DFT results

| compound | symmetry | theory | result |
|---|---|---|---|
| LaRuRhAs2 | I-4m2, no. 119 | r2SCAN | interband contribution to ε_2 at 0.5 eV 52; interband contribution to ε_2 at 0.75 eV 25; interband contribution to ε_2 at 1 eV 19; interband contribution to ε_2 at 1.25 eV 18; interband contribution to ε_2 at 1.5 eV 18; interband contribution to ε_2 at 2 eV 18 |
| Hf2Ta3Ge4 | P21/c, no. 14 | r2SCAN | PDOS(E_F) of hafnium 5d orbitals per eV per atom of Hf 0.43; PDOS(E_F) of tantalum 5d orbitals per eV per atom of Ta 0.50; PDOS(E_F) of germanium 4s orbitals per eV per atom of Ge 0.008; PDOS(E_F) of germanium 4p orbitals per eV per atom of Ge 0.090 |